DFT results

With WC, we obtain for SnSi$_{3}$ (space group R3m, rhombohedral) a volume of 23 Å³ per atom.
With PBE+D3(BJ), we obtain for SbTaCl$_{8}$ (space group P2, monoclinic) an energy of formation of -1.3 eV per atom.